Simulation summary

Within HSE, a nearest-neighbor Ta_Hf–Y_Hf pair in HfZrO4 in No. 7 (polar orthorhombic phase, Hf and Zr in alternate (001) planes, charge +1, spin 1/2, about C1 symmetry, nucleus: Y with 7 O at 2.15 to 2.42 Å, part of the defect, 4.64 Å from the atom with the most spin) (remark: a lower, rearranged state exists; the isotropic part lacks core polarization) is found to have a ⁸⁹Y isotropic hyperfine coupling constant of -2.94 MHz and an anisotropic ⁸⁹Y hyperfine parameter b (A∥ = a + 2b) of -1.64 MHz.

Within PBEsol on HSE06 geometries, Cu_Y in cubic Y2O3 in No. 206 (charge 0, spin 1, on the Y site with 6 O at a mean 2.28 Å, about S6 symmetry, nucleus: Y with 6 O at 2.25 to 2.32 Å, 3.44 Å from the atom with the most spin, mean of 6 alike) (remark: hardly checked against measurements for such a metal; the isotropic part lacks core polarization) is found to have a ⁸⁹Y isotropic hyperfine coupling constant of 0.96 MHz and an anisotropic ⁸⁹Y hyperfine parameter b (A∥ = a + 2b) of -0.13 MHz.

A nearest-neighbor F_O–Y_Zr pair in monoclinic ZrO2 (charge -1, spin 1/2, on the O site with 3 Zr at a mean 2.09 Å, about C1 symmetry, nucleus: Y with 6 O at 2.16 to 2.34 Å and 1 F at 2.24 Å, part of the defect, 4.24 Å from the atom with the most spin) was studied in PBEsol on HSE06 geometries (remark: hardly checked against measurements for such a metal; the isotropic part lacks core polarization), where its ⁸⁹Y isotropic hyperfine coupling constant equals 0.07 MHz and its anisotropic ⁸⁹Y hyperfine parameter b (A∥ = a + 2b) equals 0.03 MHz.